{"formula": "gaseous ScCl3(SMe2)", "case": "name: trichloro(dimethyl sulfide)scandium", "xc": "ωB97M-V//ωB97X-D3(BJ)", "Sc 3d share of the extra electron's orbital in the relaxed anion [%]": 60, "Sc 4s share of the extra electron's orbital in the relaxed anion [%]": 11, "share of the extra electron's orbital in the relaxed anion that lies outside the free atoms' occupied shells [%]": 21, "root-mean-square radius of the extra electron's orbital in the relaxed anion [Å]": 1.6}
{"formula": "gaseous ScBr2(NH2)", "case": "name: amidodibromoscandium", "xc": "ωB97M-V//ωB97X-D3(BJ)", "Sc 3d share of the extra electron's orbital in the relaxed anion [%]": 57, "Sc 4s share of the extra electron's orbital in the relaxed anion [%]": 26, "share of the extra electron's orbital in the relaxed anion that lies outside the free atoms' occupied shells [%]": 16, "root-mean-square radius of the extra electron's orbital in the relaxed anion [Å]": 1.7}